Calculated properties

1. amorphous multicomponent oxide with In, Ga and Zn cations in a mole ratio of 1:1:2, Zn atom (neighbours O at 1.90 and 1.95 Å; nearest metal Ga at 2.82 Å; 1.78 Å from the defect) at an O vacancy with one H 3.4 Å away (charge 0; as H on metal; the missing O was bonded to 1 Ga and 3 Zn; the metals nearest to the vacant site are Zn at 1.8 Å, Ga at 1.8 Å, Zn at 2.9 Å, Zn at 3.4 Å and Zn at 3.4 Å): LAK on r²SCAN geometries (remark: a learned potential made the glass; this form is never the stable one in HSE06) net s spin on the atom (in its PAW sphere) 0.059 electrons, net p spin on the atom (in its PAW sphere) 0.057 electrons, net d spin on the atom (in its PAW sphere) 0.015 electrons
2. amorphous InGaZnO4 with a low mass density of 5.24 g cm⁻³, O atom (neighbours Zn at 1.95 Å (which has 3 O), Ga at 1.97 Å (5 O), Zn at 2.02 Å (5 O), In at 2.26 Å (4 O); H at 2.12 Å; 2.12 Å from the defect) at an O vacancy with one H 3.9 Å away (charge 0; as H on metal; the missing O was bonded to 1 In, 2 Ga and 1 Zn; the metals nearest to the vacant site are In at 2.0 Å, Zn at 2.3 Å, Zn at 2.4 Å, In at 2.6 Å and Zn at 3.5 Å): HSE06 on r²SCAN geometries (remark: a learned potential made the glass; it may ionize in a larger cell; this form is never the stable one in HSE06) net s spin on the atom (in its PAW sphere) 0.010 electrons, net p spin on the atom (in its PAW sphere) 0.050 electrons
3. amorphous ternary oxide containing gallium and zinc in a mole ratio of 1 to 2, H atom (neighbours Ga at 1.68 Å (which has 4 O), Zn at 1.93 Å (3 O); nearest O at 2.60 and 2.66 Å) at an O vacancy holding one H (charge 0; as H on metal; the missing O was bonded to 1 Ga and 3 Zn; nearest metals Ga at 2.0 Å, Zn at 2.0 Å, Zn at 2.5 Å, Zn at 2.5 Å and Zn at 2.8 Å): r2SCAN meta-GGA (remark: a learned potential made the glass; this form is never the stable one in HSE06) net s spin on the atom (in its PAW sphere) 0.012 electrons
4. amorphous multicomponent oxide with In, Ga and Zn cations in a mole ratio of 4:2:3, H atom (neighbours Zn at 1.68 Å (which has 3 O), Zn at 1.70 Å (3 O); nearest O at 2.69 and 2.73 Å) at an O vacancy holding one H (charge 0; as H on metal; the missing O was bonded to 1 In, 1 Ga and 2 Zn; nearest metals Zn at 1.8 Å, Ga at 1.9 Å, Zn at 2.1 Å, In at 2.6 Å and Zn at 3.3 Å): r2SCAN meta-GGA (remark: a learned potential made the glass; it may ionize in a larger cell; this form is never the stable one in HSE06) net s spin on the atom (in its PAW sphere) 0.025 electrons
5. amorphous In-Ga oxide (In:Ga = 1:5), In atom (neighbours O at 2.05, 2.06, 2.08, 2.12 and 2.57 Å; nearest metal In at 3.04 Å; 2.8 Å from the defect) at an O vacancy with one H 2.8 Å away (charge 0; as H on metal; the missing O was bonded to 1 In and 2 Ga; the metals nearest to the vacant site are Ga at 2.1 Å, In at 2.2 Å, Ga at 2.6 Å, In at 2.8 Å and Ga at 3.2 Å): r2SCAN meta-GGA (remark: a learned potential made the glass; this form is never the stable one in HSE06) net s spin on the atom (in its PAW sphere) 0.021 electrons, net p spin on the atom (in its PAW sphere) 0.013 electrons, net d spin on the atom (in its PAW sphere) 0.009 electrons
6. amorphous multicomponent oxide with In, Ga and Zn cations in a mole ratio of 3:2:1, In atom (neighbours O at 2.13, 2.14, 2.15 and 2.21 Å; nearest metal Zn at 3.13 Å; 2.16 Å from the defect) with the most spin in its sphere at an O vacancy with one H 3.1 Å away (charge 0; as H on metal; the missing O was bonded to 2 In and 2 Ga; the metals nearest to the vacant site are Zn at 2.2 Å, In at 2.2 Å, In at 2.3 Å, In at 2.5 Å and Ga at 3.6 Å): r2SCAN meta-GGA (remark: a learned potential made the glass; it may ionize in a larger cell; this form is never the stable one in HSE06) net s spin on the atom (in its PAW sphere) 0.104 electrons, net p spin on the atom (in its PAW sphere) 0.052 electrons, net d spin on the atom (in its PAW sphere) 0.005 electrons
7. amorphous ternary oxide containing gallium and zinc in a mole ratio of 5 to 1, O atom (neighbours Ga at 1.81 Å (which has 4 O), Ga at 1.87 Å (3 O), Ga at 2.12 Å (5 O); 3.41 Å from the defect) at an O vacancy holding one H (charge 0; as H on metal; the missing O was bonded to 2 Ga and 2 Zn; nearest metals Zn at 1.8 Å, Ga at 1.9 Å, Ga at 2.0 Å, Zn at 2.2 Å and Ga at 3.3 Å): LAK on r²SCAN geometries (remark: a learned potential made the glass; it may ionize in a larger cell; this form is never the stable one in HSE06) net s spin on the atom (in its PAW sphere) 0.010 electrons, net p spin on the atom (in its PAW sphere) 0.041 electrons
8. amorphous In-Zn oxide (In:Zn = 5:1), In atom (neighbours O at 2.10, 2.15, 2.16 and 2.23 Å; H at 1.86 Å; nearest metal Zn at 3.10 Å; 1.86 Å from the defect) at an O vacancy holding one H (charge 0; as H on metal; the missing O was bonded to 3 In; nearest metals In at 2.1 Å, In at 2.1 Å, In at 2.2 Å, In at 3.1 Å and Zn at 3.5 Å): HSE06 on r²SCAN geometries (remark: a learned potential made the glass; the structure isn't a minimum in HSE06; it may ionize in a larger cell; this form is never the stable one in HSE06) net s spin on the atom (in its PAW sphere) 0.009 electrons, net p spin on the atom (in its PAW sphere) 0.010 electrons, net d spin on the atom (in its PAW sphere) 0.002 electrons
9. amorphous ternary oxide containing indium and gallium in a mole ratio of 3 to 1, O atom (neighbours Ga at 1.82 Å (which has 3 O), In at 2.19 Å (6 O), In at 2.24 Å (6 O), In at 2.56 Å (6 O); 2.87 Å from the defect) at an O vacancy (charge +1; the missing O was bonded to 2 In and 1 Ga; nearest metals Ga at 1.7 Å, In at 2.3 Å, In at 2.4 Å, In at 3.1 Å and Ga at 3.5 Å): r2SCAN meta-GGA (remark: a learned potential made the glass; this form is never the stable one in HSE06) net s spin on the atom (in its PAW sphere) 0.004 electrons, net p spin on the atom (in its PAW sphere) 0.064 electrons
10. amorphous multicomponent oxide with In, Ga and Zn cations in a mole ratio of 2:3:1, Ga atom (neighbours O at 1.88, 1.91 and 1.91 Å; nearest metal Zn at 2.66 Å; 3.56 Å from the defect) with the most spin in its sphere at an O vacancy holding one H (charge 0; as H on metal; the missing O was bonded to 1 In, 2 Ga and 1 Zn; nearest metals Ga at 1.8 Å, Ga at 2.2 Å, In at 2.4 Å, Zn at 2.9 Å and Ga at 3.6 Å): r2SCAN meta-GGA (remark: a learned potential made the glass; it may ionize in a larger cell; this form is never the stable one in HSE06) net s spin on the atom (in its PAW sphere) 0.139 electrons, net p spin on the atom (in its PAW sphere) 0.070 electrons, net d spin on the atom (in its PAW sphere) 0.008 electrons
11. amorphous ternary oxide containing gallium and zinc in a mole ratio of 2 to 1, O atom (neighbours Ga at 1.84 Å (which has 4 O), Ga at 1.85 Å (4 O), Ga at 2.14 Å (3 O); 3.83 Å from the defect) at an O vacancy holding one H (charge 0; as H on metal; the missing O was bonded to 2 Ga and 1 Zn; nearest metals Ga at 1.8 Å, Zn at 2.0 Å, Ga at 2.4 Å, Ga at 2.6 Å and Zn at 3.2 Å): HSE06 on r²SCAN geometries (remark: a learned potential made the glass; it may ionize in a larger cell; this form is never the stable one in HSE06) net s spin on the atom (in its PAW sphere) 0.011 electrons, net p spin on the atom (in its PAW sphere) 0.038 electrons
12. amorphous In-Ga-Zn oxide (In:Ga:Zn = 1:2:1), Ga atom (neighbours O at 1.84, 1.85 and 1.87 Å; nearest metal Zn at 2.69 Å; 1.87 Å from the defect) with the most spin in its sphere at an O vacancy holding one H (charge 0; as H on metal; the missing O was bonded to 2 Ga and 1 Zn; nearest metals Zn at 1.7 Å, Ga at 1.9 Å, Ga at 1.9 Å, Ga at 3.1 Å and Zn at 3.3 Å): LAK on r²SCAN geometries (remark: a learned potential made the glass; it may ionize in a larger cell; this form is never the stable one in HSE06) net s spin on the atom (in its PAW sphere) 0.114 electrons, net p spin on the atom (in its PAW sphere) 0.096 electrons, net d spin on the atom (in its PAW sphere) 0.006 electrons